Simulation summary

formula; symmetry; theory; hole mass (at 24° from [101]) [m_e]; hole mass (along b) [m_e]; hole mass (at 19° from [10−1]) [m_e]
C13H11N3O3; No. 7; r²SCAN+rVV10; 6.8; 8.3; 25